Simulation summary

Within LDA, MoCo3GeSi3 [No. 146] (at a pressure of 6 GPa) is found to have a V/N of 11.5 A^3/atom. TiVO4 [Pmn21] (+4.5% shear strain between [001] and [100]) was studied in PBE+U, where its maximum local spin moment equals 1.001 μB. Within vdW-DF-cx, Pt3TeSe5 [No. 156] (ε_biax = +4.5% in the (0001) plane) (remark: doubtful: the average over energy may be far from the value at the Fermi level itself, and can even change the other way) is found to have an electronic DOS in a window of about ±0.2 eV centered on the Fermi energy of 0.299 states/eV per atom. HfZrO4 [Pmn21] was studied in GGA-PBE, where its E_f equals -3.41 eV/atom. Al3AsSb2 [No. 44] was studied in GGA-PBE, where its bulk modulus K equals 54 GPa. Ga3Al2N2Sb3 [Cm] was studied in GGA-PBEsol, where its N-site bond length averaged over the 4 nearest neighbours equals 2.000 Å. In3Mn2CoO9 [Cmc21] was studied in r²SCAN, where its maximum local spin moment equals 3.650 μB. Within GGA-PBEsol, CoPd [No. 166] is found to have an electronic DOS in a window of about ±0.2 eV centered on the Fermi energy of 1.085 states/eV per atom, an average Fermi velocity of 3.596 10⁵ m/s, an electron spin polarization in an energy window around E_F of -73.72 %, a maximum local spin moment of 1.970 μB and an energy relative to the P-6m2 phase of 7.84 meV atom⁻¹. As measured, CoPd (phase not stated) has an ordered moment of 1.97 μB (for Co, neutron diffraction). Within GGA-PBEsol, GeTe [No. 225] (in the MnTe lattice) is found to have an average Fermi velocity of 6.992 10⁵ m/s. Cu5S4Te [No. 8] was studied in PBE+D3(BJ) (remark: doubtful: it includes the strain energy of another functional's geometry), where its E_f equals -0.16 eV/atom. Within SevenNet-l3i5 (machine-learned potential), Ag2NiSn [No. 25] (ε_biax = +3% in the (001) plane) is found to have a V/N of 17.5 A^3/atom. Within GGA-PBEsol, ThOs2B2 [No. 70] is found to have an electronic DOS in a window of about ±0.2 eV centered on the Fermi energy of 0.312 states/eV per atom. LaAgSTe [No. 14] (ε_biax = -0.8% in the (010) plane) was studied in GGA-PBE, where its V/N equals 25.4 A^3/atom. Cu2MnSn [Cmcm] (-0.75% biaxial strain in the (100) plane) was studied in r²SCAN, where its unit-cell edge length a equals 5.731 Å, its unit-cell edge length b equals 9.604 Å, its unit-cell edge length c equals 4.328 Å, its ρ_calc equals 8.384 g/cm³, its average nearest-neighbor distance equals 2.659 Å and its distance from copper to the closest atom in its first coordination shell equals 2.629 Å. Sn2S3Se [No. 156] was studied in rev-vdW-DF2, where its ρ_calc equals 5.017 g/cm³, its average nearest-neighbor distance equals 2.686 Å, its unit-cell edge length a equals 3.692 Å, its unit-cell edge length c equals 11.57 Å and its Sn-site bond length averaged over the 6 nearest neighbours equals 2.698 Å. Sn2ZnH6 [No. 139] was studied in GGA-PBEsol (remark: without LO-TO splitting), where its highest-frequency Γ mode without LO–TO splitting equals 1620 cm⁻¹. ZnSc2SiO6 [I4/m] (at 4 GPa) was studied in LDA, where its V/N equals 9.2 A^3/atom. K4Mn2O5 [No. 14] was studied in PBE+U, where its V/N equals 17.8 A^3/atom. Within PET-MAD-S 1.6+D3(BJ) (machine-learned potential), marcasite-type RuSb2 is found to have a lowest optical phonon frequency at Γ (imaginary shown as negative) of 92.42 cm⁻¹. wurtzite SiGe was studied in WC, where its hole effective mass (harmonic mean over directions) equals 0.169 m₀. Within LDA, CdZnNI [No. 160] (remark: doubtful: it includes the strain energy of another functional's geometry) is found to have an E_f of 0.04 eV/atom. FeNbS4 [P2/m] (at 3 GPa) was studied in rev-vdW-DF2, where its magnetic moment equals 0.13 μ_B/atom. Within WC, BaSrPb2O6 [No. 44] (under +4.5% shear between [100] and [010]) is found to have a CBM effective mass of 0.46 m₀. Zr4HgGeC2 [P-6m2] was studied in PET-MAD-S 1.6 (machine-learned potential), where its E_f equals -0.84 eV/atom. ScTaO4 [No. 115] was studied in PET-MAD-S 1.6+D3(BJ) (machine-learned potential), where its V/N equals 10.4 A^3/atom. Within PBEsol+SOC, B2 RbCl (ε_biax = +1% in the (110) plane, all other strains zero) is found to have a CBM effective mass of 0.36 m₀. Experimentally, unstrained RbCl (rock salt, Fm-3m) has an electron mass of 1.04 m_e (polaron mass). Fe3PtNi8 [No. 47] (ε_biax = +3% in the (100) plane) was studied in GGA-PBEsol, where its unit-cell edge length a equals 3.412 Å, its unit-cell edge length b equals 3.648 Å, its unit-cell edge length c equals 10.90 Å, its ρ_calc equals 10.18 g/cm³, its average nearest-neighbor distance equals 2.464 Å and its distance from nickel to the closest atom in its first coordination shell equals 2.454 Å. Within HSE06, a sheet of ZrS2 is found to have a theoretical bandgap energy of 2.08 eV. Within r²SCAN, a 2D sheet of SbI3 is found to have a CBM effective mass of 0.47 m₀. Within GGA-PBEsol, LiInSn2O6 [No. 25] is found to have a unit-cell edge length a of 3.453 Å, a unit-cell edge length b of 7.924 Å, a unit-cell edge length c of 5.038 Å, a ρ_calc of 5.483 g/cm³ and an average nearest-neighbor distance of 2.005 Å. A 2D sheet of SnBi2Te4 was studied in LDA, where its ionisation energy equals 5.23 eV. Within GGA-PBEsol, ferroelectric LiTaO3 [R3c] (+1% uniaxial strain along [11-20]) is found to have a strain energy of 0.546 meV atom⁻¹ and an applied uniaxial stress (σ > 0 for tension) of 2.035 GPa.